Computed values

ScPSe3S in P-1 / r²SCAN+rVV10 / electron effective mass in a direction tilted 12 degrees from the a axis: 0.57 mₑ / electron effective mass at 10° from the normal to the ac plane: 0.93 mₑ / effective mass of electrons at an angle of 12° to the normal of the ab plane: 4.8 mₑ
yttrium selenite in P-1, No. 2 / r2SCAN / me* (29° from a*): 1.4 mₑ / electron effective mass at 23° from the normal to the ac plane: 2.0 mₑ / electron mass 9° off the [011] direction: 4.9 mₑ
MnTiO3 in Pnma / r²SCAN+U / electron effective mass along a: 1.3 mₑ / me* along c: 1.3 mₑ / electron effective mass along the b axis: 1.3 mₑ
ordered Hg0.25Cd0.75Br2 in R-3m, No. 166 / r²SCAN+rVV10 / electron effective mass in the ab plane: 0.38 mₑ / me* along c: 0.43 mₑ
CaPtO3 in Pnma, No. 62 / r2SCAN / me* along c: 1.7 mₑ / electron effective mass along a: 1.9 mₑ / electron effective mass along the b axis: 15 mₑ
K3FeS3 in P21/c, No. 14 / r²SCAN+rVV10 / electron effective mass in a direction tilted 16 degrees from the a axis: 40 mₑ
CsAgSiAs2 in Cmme / r²SCAN+rVV10 / electron effective mass along a: 0.12 mₑ / me* along c: 0.27 mₑ / electron effective mass along the b axis: 1.2 mₑ
CsY2InS4 in P-6m2, No. 187 / r²SCAN+rVV10 / electron effective mass in the ab plane: 0.52 mₑ
BaCoRuO5 in P-1, No. 2 / r²SCAN+U / me* at 13° from c: 0.66 mₑ / electron effective mass in a direction tilted 6 degrees from the a axis: 1.2 mₑ / electron effective mass at 2° from the normal to the ac plane: 32 mₑ
CsSrCuF6 in Imma, No. 74 / r2SCAN / electron effective mass along a: 1.7 mₑ
Ag3CrO4Cl in P4/nmm / r2SCAN / electron effective mass in the ab plane: 2.3 mₑ / me* along c: 2.2 mₑ
C7H14AgF3O3S4Si in P21, No. 4 / r²SCAN+rVV10 / electron effective mass along the b axis: 3.3 mₑ / me* (2° from a*): 9.2 mₑ / me* at 2° from c: 18 mₑ
AgIn(SeO3)2 in Pnma, No. 62 / r2SCAN / electron effective mass along the b axis: 0.49 mₑ / me* along c: 1.3 mₑ / electron effective mass along a: 1.4 mₑ
MgFe4(PO4)4 in Pm, No. 6 / r²SCAN+U / electron effective mass along the b axis: 25 mₑ / electron effective mass along a: 30 mₑ
Ba5Ru2O10 in P63/mmc, No. 194 / r2SCAN / electron effective mass in the ab plane: 2.9 mₑ / me* along c: 9.2 mₑ
Cs2NiAuBr6 in I4/mmm, No. 139 / r²SCAN+U+rVV10 / electron effective mass in the ab plane: 1.4 mₑ / me* along c: 3.9 mₑ
CsKMnBr4 in P21/m, No. 11 / r²SCAN+U+rVV10 / electron effective mass along the b axis: 0.42 mₑ / electron mass 22° off the [101] direction: 0.46 mₑ / me* along [10−1]: 0.56 mₑ
KAlAs2O7 in P-1, No. 2 / r2SCAN / electron mass 15° off the [110] direction: 0.48 mₑ / electron mass 9° off the [011] direction: 0.50 mₑ / electron mass 16° off the [1−11] direction: 0.59 mₑ
Cr(NH3)2F3 in C2/m, No. 12 / r²SCAN+U+rVV10 / electron effective mass along the b axis: 0.56 mₑ / conduction-band effective mass along the bc-plane normal: 19 mₑ
Sr2CaPuO6 in P21/c, No. 14 / r2SCAN / me* along c: 13 mₑ / electron effective mass along the b axis: 21 mₑ / conduction-band effective mass along the bc-plane normal: 22 mₑ
YBiO4 in C2/c / r2SCAN / me* along c: 0.32 mₑ / electron effective mass along the b axis: 0.42 mₑ / conduction-band effective mass along the bc-plane normal: 0.46 mₑ
Y2InO4Br in Cmcm, No. 63 / r2SCAN / me* along c: 0.39 mₑ / electron effective mass along the b axis: 0.42 mₑ / electron effective mass along a: 0.49 mₑ
RbPTeO5 in P-1 / r2SCAN / electron mass 23° off the [10−1] direction: 1.4 mₑ / electron effective mass at 22° from the normal to the ac plane: 1.7 mₑ / electron mass 21° off the [1−11] direction: 3.4 mₑ
K2AgAlH6 in I4/mmm / r2SCAN / electron effective mass in the ab plane: 1.1 mₑ / me* along c: 1.3 mₑ
wolframite-type gallium tantalate in P2/c, No. 13 / r2SCAN / effective mass of electrons at an angle of 18° to the normal of the ab plane: 0.63 mₑ / electron effective mass along the b axis: 1.2 mₑ / electron effective mass in a direction tilted 18 degrees from the a axis: 1.7 mₑ
YAgSe2 in P212121, No. 19 / r2SCAN / electron effective mass along a: 0.48 mₑ / electron effective mass along the b axis: 1.5 mₑ / me* along c: 3.5 mₑ
CdIn2Se3S in P1, No. 1 / r²SCAN+rVV10 / electron mass 11° off the [1−10] direction: 0.15 mₑ / electron mass 10° off the [111] direction: 0.16 mₑ / electron mass 12° off the [11−1] direction: 0.20 mₑ
Ruddlesden–Popper Li2La2Ti3O10 / r2SCAN / electron effective mass in the ab plane: 0.44 mₑ
La3Cr2AmV2O12 in P2 / r²SCAN+U / effective mass of electrons at an angle of 11° to the normal of the ab plane: 20 mₑ
Co2O(CO3)2 in C2, No. 5 / r²SCAN+U / electron effective mass along the b axis: 41 mₑ
Sr2OI2 in Ibam, No. 72 / r²SCAN+rVV10 / me* along c: 0.41 mₑ / electron effective mass along the b axis: 0.43 mₑ / electron effective mass along a: 0.84 mₑ
RaSbO2At in Cmcm, No. 63 / r²SCAN+rVV10 / me* along c: 0.60 mₑ / electron effective mass along a: 0.83 mₑ / electron effective mass along the b axis: 0.87 mₑ